DFT results

| formula | case | functional | ΔE vs. the undeformed cell [meV per atom] | average in-plane stress σ_2D (+ tensile, − compressive) [N/m] |
|---|---|---|---|---|
| Hf2Zr3S10 | sheet, +2.4% biaxial strain in its plane | PET-MAD-S 1.6 (machine-learned potential) | 12.33 | 2.019 |